First-principles data

YAlSi₂ (space group #164), (101̄1) surface, 10.1 Å film
functional: hybrid DFT (HSE06)
remark: doubtful: it includes the strain energy of another functional's geometry
specific surface energy: 1.47 J/m²

Sb2Te3, Cl substituting for Te (3-fold site) in a sheet, 1 in 36
functional: hybrid DFT (HSE06)
calculated largest energy gap near the Fermi level: 0.936 eV
calculated energy gap between occupied and unoccupied states: 0.000 eV

Au3SnSb2 (space group I4/mmm), (100) surface, 8.0 Å film
functional: DFT (r2SCAN)
remark: doubtful
N(E) within ~0.2 eV of EF: 0.429 states/eV per atom

W5Mo4 (space group C2/m)
functional: DFT (r2SCAN)
N(E) within ~0.2 eV of EF: 0.457 states/eV per atom

Cd₂HgSSe₂ (space group #156), As_Se (next to 1 Cd and 3 Hg), 1 in 8
functional: r2SCAN+D3(BJ)-ATM
substitution energy E_sub: 1.42 eV

VCu₂ (space group #191)
functional: optB86b-vdW
N(E) within ~0.2 eV of EF: 0.420 states/eV per atom
mean magnitude of the group velocity on the Fermi surface: 3.539 10⁵ m/s

Au6CuIn2 (space group P42/mnm)
functional: DFT (r2SCAN)
N(E) within ~0.4 eV of EF: 0.241 states/eV per atom

WTi2VC4 (space group P-1), Mo substituting for W, 1 in 4
functional: r2SCAN+rVV10
N(E) within ~0.4 eV of EF: 0.365 states/eV per atom